First-principles data

Q: What does DFT-PBEsol give for the (0001) surface of hcp Mg in P63/mmc (7.7 Å film)?
A: The mean distance to the closest neighbouring atom is 3.179 angstrom, the film thickness (nucleus to nucleus) is 5.305 angstrom and the shortest interatomic distance is 3.179 angstrom.

Task: estimate the DFT-PBE result for C54 TiSi2 (100) in Fddd (thickness t = 4.8 Å).
Answer: WF 3.90 eV
In the lab, TiSi2 (Fddd) shows a work function of 3.95 eV.

Task: estimate the DFT (r2SCAN) result for Ga2PAs in C2.
Answer: Hill shear modulus 52.62 GPa, Young's modulus (Voigt–Reuss–Hill average) 129.4 GPa, Poisson's ratio (Voigt–Reuss–Hill average) 0.230, longitudinal wave velocity of the polycrystalline aggregate 5.622 km s⁻¹, shear sound speed (polycrystalline) 3.329 km s⁻¹ and θ_D from the mean sound velocity 395.1 K

Task: estimate the DFT (r2SCAN) result for ZrNi4As2 (001) in P4_2/mnm (thickness t = 5.6 Å).
Answer: WF 4.47 eV

Task: estimate the r²SCAN+rVV10 result for a neutral S-on-W antisite in TaWS4 in P-3m1 (36-atom cell).
Answer: density of states N(E) averaged over approximately E_F ± 0.4 eV 0.403 states/eV per atom

Q: What does DFT (LDA) give for a 2D sheet of TiSSe in P3m1 (2L) (remark: doubtful)?
A: The WF is 5.69 eV.

Q: What does DFT-PBEsol give for neutral Sn_Si in ordered Sn0.2Si0.8C in I-4 (30-atom host supercell, chemical potentials taken from the elemental phases)?
A: The formation enthalpy is 2.68 eV.

Task: estimate the DFT-PBEsol result for a sheet of Nb2SeTe3.
Answer: a-axis length 3.550 angstrom, cell length b 6.215 angstrom, mean distance to the closest neighbouring atom 2.671 angstrom, out-of-plane distance between the outermost atoms 3.770 angstrom and mean separation ⟨d⟩ between selenium and its 3 closest neighbors 2.561 angstrom

Q: What does DFT-PBE give for Ga2NP (11-20) in R3m (thickness t = 3.6 Å)?
A: The conduction band minimum below the vacuum level is 3.42 eV.

Q: What does DFT-PBE give for the (11-20) surface of Mg3ZnO4 in R-3m (7.6 Å film)?
A: The conduction band minimum below the vacuum level is 3.40 eV.

Q: What does PBE+D3(BJ) give for a sheet of Pt2SSe3 in C2/m (2 layers)?
A: The mean distance to the closest neighbouring atom is 2.464 angstrom, the out-of-plane distance between the outermost atoms is 17.25 angstrom and the average spacing between neighboring layers is 9.743 angstrom.

Task: estimate the DFT-PBEsol result for HfWTe8 (100) in P422 (thickness t = 13.0 Å).
Answer: WF 4.76 eV